Computed values

InBPAs (P3m1, No. 156) by PBE+rVV10L (remark: doubtful: it includes the strain energy of another functional's geometry) -> formation energy 0.12 eV per atom
Sr2TiSnO6 (P4/mmm, No. 123) by SevenNet-l3i5 (machine-learned potential) -> formation energy -2.66 eV per atom